First-principles data

When Fe_Ga-V_Ga in wurtzite GaN (P6₃mc, no. 186) (spin state with total moment 2 μB for defect charge 0 and 3 μB for defect charge -1) is calculated with DD-r2SCAN (remark: the spin is unsure; may be a broken-symmetry spin state; the carrier changes its orbital on the way; the carrier moves to other atoms on the way, and a lower barrier may exist; such barriers missed their lab check, and real ones can be far lower), the Marcus capture barrier (hole capture at charge -1) is 0.72 eV.

When Tc on Al's site in wurtzite AlN (P63mc) (net spin 1 μB at charge +1 and 0 μB at charge 0) is calculated with DD-r2SCAN (remark: such barriers missed their lab check, and real ones can be far lower), the Marcus capture barrier (electron capture at charge +1) is 2.34 eV and the Marcus capture barrier (hole capture at charge 0) is 2.48 eV.